compound & space group & case & theory & remark & result \\
\hline
antifluorite Na2S & Fm-3m & self-trapped hole & r²SCAN & - & trapping energy 0.32 eV; level above valence band 0.87 eV; distortion energy 0.55 eV; hopping barrier 0.05 eV \\
anti-K2NiF4-type Ba4As2O & - & (101) surface, Ba termination above As, from the bulk band edges & r2SCAN+rVV10 & - & ionization energy 2.31 eV \\
GaCdCuS3 & No. 8 & (010) surface, GaCdCuS3 termination above GaCdCuS3 & r²SCAN & - & tensile surface stress averaged over directions 0.3 N/m \\
wurtzite gallium phosphide & No. 186 & native phosphorus interstitial & r2SCAN with HSE06 band edges & - & zero phonon line (hole capture at charge -1) 1.16 eV; relaxation energy (hole capture at charge -1) 0.28 eV; mean phonon energy (hole capture at charge -1) 28 meV; lower bound on the Huang Rhys factor (hole capture at charge -1) 9.9; classical barrier to nonradiative capture (hole capture at charge -1) 0.69 eV; emission peak if radiative (hole capture at charge -1) 0.88 eV \\
Ga3Y5 & No. 12 & (010) surface, 2 Y termination above Y & r²SCAN & - & work function 3.06 eV \\
BeZnSi2N4 & No. 82 & (110) surface, N termination above BeSi, from the bulk band edges & HSE & - & ionization energy 7.73 eV \\
Cu3Y3Sb4 & No. 220 & copper on the yttrium site, in the growth that favours it most & r2SCAN with HSE06 band edges & further charges may be stable & formation energy with Fermi level in mid gap 1.37 eV \\
RhNb & No. 123 & (101) surface, RhNb termination above RhNb & r²SCAN & - & surface energy 2.38 J/m² \\
Cs2PdI2Br4 & I4/mmm & (112) surface, ending in Br over I & r2SCAN+rVV10 & - & outer atoms move out from slab middle (Br) 0.00 Å \\
ordered Mg0.5Cd0.5Te0.75Se0.25 & No. 5 & vacancy on the selenium sublattice & r2SCAN+rVV10 with HSE06 band edges & - & unpaired electrons (charge +2) 0.00; unpaired electrons (charge 0) 0.00; unpaired electrons (charge -1) 1 \\
ordered ZnSe0.2S0.8 & No. 119 & (001) surface, a half-occupied layer of Zn termination above S, Zn and Se, from the bulk band edges & r²SCAN & - & ionization energy 5.74 eV \\
Pt5Pd2Zr & No. 139 & (001) surface, Pd termination above Pd & r²SCAN & - & work function 5.04 eV \\
BiYSe3 & No. 11 & tin at the bismuth position & r2SCAN+rVV10 with HSE06 band edges & - & transition level above valence band (0/-1) 0.91 eV; transition level below conduction band (0/-1) 1.00 eV \\
cubic zirconium oxysulfide & - & fluorine at the sulfur position & HSE & - & transition level above valence band (+1/0) 3.49 eV; transition level below conduction band (+1/0) 0.05 eV \\
IrMgF6 & No. 148 & (01-12) surface, a half-occupied layer of F termination above 2 F and MgIr & r²SCAN & - & surface energy 0.39 J/m² \\
BiAgCa2S4 & No. 42 & silver on the calcium site, in the growth that favours it most & r2SCAN with HSE06 band edges & further charges may be stable & formation energy with Fermi level at valence band top (charge 0) 0.48 eV; formation energy with Fermi level at valence band top (charge -1) 0.68 eV \\
TaCrP & Pnma & (100) surface, ending in P over Cr & r²SCAN & - & work function 4.58 eV \\
Bi2O2(SO4) & C2/c & - & r²SCAN & - & nearest neighbours (S–O) 1.48 Å; nearest neighbours (Bi–O) 2.24 Å \\
fergusonite yttrium niobate & - & (010) surface, 2 O termination above Y & r²SCAN & - & theoretical gap at face 4.14 eV \\
Ba2SiTe4 & No. 11 & (010) surface, Te termination above Ba2SiTe2, from the bulk band edges & r2SCAN+rVV10 & - & electron affinity 3.82 eV \\
Ag0.233Cu0.767GaO2 & No. 166 & substitutionally disordered alloy & HSE & - & theoretical band gap with spin-orbit coupling 2.27 eV; least direct gap at the points calculated 3.62 eV; theoretical gap bowing 0.48 eV \\
GaCr2V & No. 40 & (100) surface, a half-occupied layer of Cr termination above VCrGa, pattern: 1 of 2 that end so & r²SCAN & - & work function 4.15 eV \\
YNiGa4 & Cmcm & neutral Ga vacancy, site 4c at 0 0.57 0.25, Ga-rich & r²SCAN & - & formation energy 0.92 eV \\
HfZrO4 & - & neutral O vacancy (on the site with bonds of Hf 2.04, Hf 2.14, Zr 2.17 Å), ordered ferroelectric, charge 0 & RPA+ on r2SCAN's orbitals & this method missed its lab check & formation energy (against half a free O2 molecule) 6.75 eV \\